r2SCAN predicts that TiHg intermetallic (P4/mmm) has an elastic shear modulus of 52 GPa and an E of 136 GPa. r2SCAN gives titanium vanadium carbide (TiVC) (I4̄2d) an elastic shear modulus of 113 GPa and an E of 288 GPa. r2SCAN gives magnesium ruthenium silicide (MgRu₄Si₃) (Im3̄m) an elastic shear modulus of 137 GPa and an E of 347 GPa. r²SCAN+rVV10 gives rubidium dysprosium chloride (RbDy₂Cl₇) (Pnma) an elastic shear modulus of 9 GPa and an E of 24 GPa. r2SCAN predicts that barium magnesium sulfide (BaMg₂S₃) (Immm) has an elastic shear modulus of 33 GPa and an E of 83 GPa. r²SCAN+rVV10 predicts that Hf3GeO8 (I-42m) has an elastic shear modulus of 61 GPa and an E of 167 GPa. r2SCAN gives Fe₂Be intermetallic (I4/mcm) an elastic shear modulus of 116 GPa and an E of 278 GPa. r2SCAN gives zinc vanadium oxide (Zn₄V₂O₉) (P2₁) an elastic shear modulus of 36 GPa and an E of 98 GPa. r2SCAN predicts that PrPt8P2 (C2/m) has an elastic shear modulus of 56 GPa and an E of 153 GPa. r2SCAN gives LiN (Immm) an elastic shear modulus of 50 GPa and an E of 120 GPa. r²SCAN+U gives cesium cobalt oxide (Cs₂CoO₃) (Cmce) an elastic shear modulus of 15 GPa and an E of 38 GPa. r²SCAN+rVV10 gives BaAl₂Sb₂O₇ (R32) an elastic shear modulus of 25 GPa and an E of 66 GPa.